bare Ru(0001), band of the C-H stretch of CH3 bonded to N (the 4th highest in wavenumber of 7 such; 5 modes per cell) at the reacting site after the step Ta(NMe2)5 → Ta(NMe2)4* + NMe2*, 1.0 nm² cell by PBEsol (remark: such values missed their lab check in r2SCAN+rVV10; another conformer than in r2SCAN+rVV10; the product may have lower forms) => intensity-weighted average harmonic wavenumber 2883 cm-1